{"formula": "ordered WSe₁.₅Te₀.₅", "case": "ultrathin sheet, in-plane uniaxial ε = -1.5%, ⊥ shortest lattice translation", "xc": "GGA-PBEsol", "total energy per atom referenced to zero strain [meV per atom]": 2.850, "σ2D (uniaxial, tensile positive) [N/m]": -1.833}
{"formula": "Pb₃MgSnS₅", "sg": "I4mm", "case": "+1% (100) biaxial strain", "xc": "SevenNet-l3i5 (machine-learned potential)", "total energy per atom referenced to zero strain [meV per atom]": 1.112, "half-trace of the in-plane stress tensor (compression negative) [GPa]": 0.687}
{"formula": "ordered CdTe₀.₅Se₀.₅", "sg": "P4̄m2", "xc": "PBEsol+D3(BJ)", "remark": "without LO-TO splitting", "highest-frequency Γ mode without LO–TO splitting [cm^-1]": 193}
{"formula": "VSiC₂", "sg": "P3m1", "xc": "GGA-PBE", "softest optical mode frequency at q = 0 (negative if unstable) [cm^-1]": 107.7}
{"formula": "lithium bismuthate", "sg": "R3̄c", "xc": "GGA-PBE", "average volume per atom [Å³/atom]": 12.4}
{"formula": "ScBiFe2O6", "sg": "R3", "xc": "PBE+U", "remark": "not the ground state", "highest spin magnetic moment among all atomic sites [μB]": 4.194}
{"formula": "3R-molybdenum ditelluride", "lab value": "MoTe2 (P63/mmc): band gap = 1.0 eV (indirect, bulk)", "xc": "PBE0+SOC", "computed band gap Eg [eV]": 1.76}
{"formula": "PbSrZr₂O₆", "sg": "Pmm2", "xc": "MACE-MPA-0+D3(BJ) (machine-learned potential)", "bulk modulus [GPa]": 138}
{"formula": "ZrGe₃O₈", "sg": "C222", "case": "+0.5% (001) biaxial strain", "xc": "GGA-PBE", "a-axis lattice constant [Å]": 5.424, "unit-cell edge length b [Å]": 9.756, "lattice constant c [Å]": 5.386, "density [g/cc]": 5.093, "average nearest-neighbor distance [Å]": 1.933, "d_min(Ge–first shell) [Å]": 1.898}
{"formula": "ordered Hf₀.₅Ti₀.₅C", "sg": "P4/mmm", "xc": "GGA-PBE", "near-Fermi-level density of states (DOS, window half-width ≈ 0.2 eV) [states/eV per atom]": 0.146, "shear modulus (VRH average) [GPa]": 177.1, "Hill-averaged Young's modulus [GPa]": 426.1, "elastic constant C11 [GPa]": 469.5, "elastic constant C12 [GPa]": 140.2, "elastic constant C13 [GPa]": 106.0}
{"formula": "Ti₄HfCN₄", "sg": "R3m", "xc": "GGA-PBEsol", "remark": "doubtful: it includes the strain energy of another functional's geometry", "formation enthalpy [eV atom⁻¹]": -1.80}
{"formula": "In2Al5", "sg": "C2/m", "xc": "LDA", "a-axis lattice constant [Å]": 8.943, "unit-cell edge length b [Å]": 2.964, "lattice constant c [Å]": 9.968, "density [g/cc]": 4.600, "average nearest-neighbor distance [Å]": 2.778, "conventional unit cell angle β [degrees]": 95.14}